DFT results

Compound; Space group; Method; Density of states within about 0.2 eV of the Fermi level [states/eV per atom]; Mean Fermi velocity [10⁵ m/s]; Spin polarisation near the Fermi level [%]; Largest spin moment on one atom [μB]
orthorhombic MnCoPdNi; No. 25; WC; 0.789; 2.855; -51.24; 3.369